With r²SCAN+rVV10, we obtain for the Zn<sub>Mn</sub> defect (next to 4 Co and 4 Mn) in cubic AlCoMn<sub>2</sub> (F-43m) (1 in every 16 substituted) a substitution energy E<sub>sub</sub> of 0.1 eV. Calculations on Ge substituting for Fe in LiFeSi2O6 (C2/c) (1 in 4) with mBEEF (remark: not the ground state; doubtful: it includes the strain energy of another functional's geometry) yield a substitution energy E<sub>sub</sub> of 0.1 eV. Calculations on the Ag<sub>Bi</sub> defect in orthorhombic BiNi<sub>2</sub>ZrSc<sub>4</sub> (Fmmm) (1 in every 4 substituted) with GGA-PBEsol yield a substitution energy E<sub>sub</sub> of 1.2 eV. With r²SCAN, we obtain for Sb substituting for V in B2 VRu (Pm-3m) (1 in 16) (remark: doubtful: the cells may be in different spin or electronic states, so their differences needn't come from the stated change) a substitution energy E<sub>sub</sub> of -0.3 eV.